[DFT (LDA)] CdSn₄Te₅ (space group I4), (100) facet, 9.8 Å thick (remark: doubtful: it includes the strain energy of another functional's geometry): surface energy σ = 0.38 J m-2
[vdW-DF2] Pb₄CdS₅ (space group Immm), (100) facet, 4.1 Å thick (remark: doubtful: it includes the strain energy of another functional's geometry): surface energy σ = 0.26 J m-2
[DFT-PBEsol] Ba₂AuO₂I (space group R-3m), (11-20) facet, 6.5 Å thick: surface energy σ = 0.45 J m-2
[DFT-r2SCAN] Mg5Sb (space group Cmmm), (100) surface, 6.6 Å film: surface energy σ = 0.65 J m-2
[DFT-r2SCAN] Cs₃Te₂Se₂ (space group P-1), (110) facet, 8.8 Å thick (remark: doubtful: it includes the strain energy of another functional's geometry): surface energy σ = 0.05 J m-2
[DFT-r2SCAN] SrTiO₃ (space group P2₁/m), (100) facet, 21.5 Å thick: surface energy σ = 0.94 J m-2
[r2SCAN+SOC] Zr₃NbC₂N₂ (space group R-3m), (11-20) facet, 4.8 Å thick (remark: doubtful: it includes the strain energy of another functional's geometry): surface energy σ = 3.23 J m-2
[HISS+SOC] K₃LaF₆ (space group C2/m), (010) facet, 13.3 Å thick (remark: doubtful: it includes the strain energy of another functional's geometry): surface energy σ = 0.24 J m-2
[r2SCAN+SOC] Ti₂W₂C₃ (space group C2/m), (010) facet, 7.6 Å thick (remark: doubtful: it includes the strain energy of another functional's geometry): surface energy σ = 3.43 J m-2
[DFT-r2SCAN] AgAl₈ (space group I4/mmm), (101) facet, 10.9 Å thick: surface energy σ = 1.08 J m-2
[DFT-r2SCAN] Al2NP (space group Cm), (010) surface, 6.9 Å film: surface energy σ = 1.03 J m-2
[r2SCAN+SOC] HfIn₂ (space group I4₁/amd), (001) facet, 13.4 Å thick (remark: doubtful: it includes the strain energy of another functional's geometry): surface energy σ = 1.22 J m-2
[HSE03] Y₃Cu₂In₃ (space group P-62m), (10-10) facet, 19.4 Å thick (remark: doubtful: it includes the strain energy of another functional's geometry): surface energy σ = 1.33 J m-2
[DFT-r2SCAN] Ca2Pt2In (space group C2/c), (010) surface, 8.5 Å film: surface energy σ = 0.96 J m-2
[DFT-HSE06] SrZnF₄ (space group I4₁/a), (001) facet, 8.7 Å thick: surface energy σ = 0.43 J m-2
[vdW-DF3-opt2] NbCu₂ (space group I4/mmm), (100) facet, 4.1 Å thick (remark: doubtful: it includes the strain energy of another functional's geometry): surface energy σ = 2.31 J m-2
[AM05] PbSn₄S₅ (space group I4), (100) facet, 9.1 Å thick (remark: doubtful: it includes the strain energy of another functional's geometry): surface energy σ = 0.28 J m-2
[DFT-r2SCAN] Y₂RuCo (space group Fm-3m), (110) facet, 7.1 Å thick (remark: doubtful: the reference from which the result counts may be unsound): surface energy σ = 1.37 J m-2
[DFT-PBEsol] HfTi3Cu2 (space group P4mm), (110) surface, 6.3 Å film: surface energy σ = 2.17 J m-2
[SOGGA] NaMn3O6 (space group C2/m), (010) surface, 16.9 Å film (remark: doubtful: it includes the strain energy of another functional's geometry): surface energy σ = 1.27 J m-2
[DFT-r2SCAN] SrMg₂P₂ (space group P-3m1), (11-20) facet, 10.7 Å thick: surface energy σ = 0.98 J m-2
[DFT-PBEsol] K₂Ni₃Se₄ (space group Fddd), (010) facet, 7.8 Å thick: surface energy σ = 0.77 J m-2
[DFT-PBEsol] Pt₄Cu₅Ge (space group P-1), (001) facet, 11.5 Å thick: surface energy σ = 2.05 J m-2
[PET-OMat-S (machine-learned potential)] ScHf₄Rh₅ (space group P4/mmm), (110) facet, 6.9 Å thick: surface energy σ = 1.41 J m-2
[r2SCAN+D3(BJ)-ATM] Cd₂Hg₂ZnTe₅ (space group I-4m2), (100) facet, 6.8 Å thick (remark: doubtful: it includes the strain energy of another functional's geometry): surface energy σ = 0.33 J m-2
[DFT-r2SCAN] TaNi4Ga (space group C2/m), (010) surface, 3.9 Å film: surface energy σ = 2.69 J m-2
[PET-OMat-S (machine-learned potential)] Ni₂Al₅ (space group C2/c), (001) facet, 9.9 Å thick: surface energy σ = 1.50 J m-2
[DFT-PBEsol] Fe₅Sn (space group C2/m), (110) facet, 14.2 Å thick: surface energy σ = 2.51 J m-2
[DFT (LDA)] La₃Cu₂Zn₇ (space group C2/m), (100) facet, 4.4 Å thick (remark: doubtful: it includes the strain energy of another functional's geometry): surface energy σ = 1.17 J m-2
[DFT-HSE06] Sc2TeSe (space group P63/mmc), (11-20) surface, 5.8 Å film (remark: doubtful: it includes the strain energy of another functional's geometry): surface energy σ = 0.80 J m-2
[DFT-PBEsol] Pb2HgO2Cl2 (space group C2/m), (010) surface, 5.8 Å film: surface energy σ = 0.37 J m-2
[r2SCAN+D3(BJ)+SOC] Zn₃S₂Te (space group P6₃mc), (10-10) facet, 10.3 Å thick (remark: doubtful: it includes the strain energy of another functional's geometry): surface energy σ = 0.72 J m-2